## near-interface V_O for SiO2 on polar 4H-SiC faces, model 3, 5.3 Å into the a-SiO2 from interface 1, (0001) Si face of 4H-SiC in contact with SiO2, bonded to 2 Si
HSE06 results
remark: one site in one model
net magnetic moment (spin only) in charge state 0: 0.00 μB
shortest Si···Si separation across the vacancy, charge state 0: 2.57 Å